compound, symmetry, system, functional, remark, result
zinc-blende GaAs, F-43m, "vacancy of As next to interstitial H, charge +2, atom: Ga with 1 H at 1.61 Å and 3 As at 2.46 Å, 1.6 Å from the defect", DFT-r2SCAN, -, ground-state Bader charge of Ga 0.74 e; Δq_Bader(Ga) relative to the pristine bulk 0.07 e
the reaction HF* → F* + H* on Rh(111) precovered with 13.9 F per nm², -, 1.01 nm² cell, harmonic transition-state theory on rev-vdW-DF2, "this method missed its lab check on clean surfaces' barriers; an adsorbed atom has sunk below the surface; the products may have a lower form, or attract", "log10(k_rev/s⁻¹) at 300 °C, per site at unit coverages 13.1"
gas-phase reaction Ti(NMe2)4 → TiH(NMe2)3 + MeN=CH2, -, -, ωB97M-V//PBE0-D3(BJ), not checked against measurements, ΔH‡_298K for a single step 196.7 kJ mol⁻¹; Gibbs activation energy of the one-step reaction at 298 K and 1 bar 200 kJ mol⁻¹; Gibbs activation energy of the one-step reaction at 500 K and 1 bar 201 kJ mol⁻¹; Gibbs activation energy of the one-step reaction at 700 K and 1 bar 201 kJ mol⁻¹
gaseous Ir(hfac), -, name: (hexafluoroacetylacetonato)iridium, ωB97M-V//ωB97X-D3(BJ), spin-contaminated, Ir 5d character of the excess-electron orbital in the relaxed anion 75 %; O 2p character of the excess-electron orbital in the relaxed anion 15 %; portion of the geometry-optimised anion's extra-electron orbital falling outside the shells occupied in the free atoms 7 %; RMS radius of the excess-electron orbital in the relaxed anion 1.4 angstrom
product complex of the gas-phase oxygen transfer Ir(MeCp) + N2O → IrO(MeCp) + N2, -, multiplicity = 3, ωB97M-V//ωB97X-D3(BJ), not checked against measurements; strong spin-orbit coupling is left out, ΔH(298 K) relative to separated reactants -355.4 kJ mol⁻¹
a-InGaZnO₄ (cooling rate 270 K/ps), -, "Ga atom (bonded to 4 O at 1.80 to 1.90 Å) (the lower in coupling of 2 such), non-defective cell, melt-quench realization 7", HSE06 on r2SCAN geometries, such values missed their lab check; a learned potential made the glass, nuclear quadrupole coupling constant C_Q of ⁷¹Ga -17.8 MHz
coherently strained Ir on Nb(100), -, -, r2SCAN+rVV10, -, "lattice misfit of the film to the substrate, relative to the film's own fcc (100) (positive = film under tensile strain) 21.5 %; ε∥ relative to bcc (100) at the same atomic volume (+ tensile, − compressive) 8.2 %"
diamond cubic Si, #227, "N interstitial, charge 0, Cs symmetry, atom: the defect's N, with 3 Si as neighbours", DFT-r2SCAN, -, largest principal self-force constant with all other atoms frozen 31.9 eV/Å²; self-force constant along the middle principal axis with the rest of the lattice frozen 23.5 eV/Å²; minimum principal value of the onsite force-constant tensor Φii (all other atoms clamped) 3.72 eV/Å²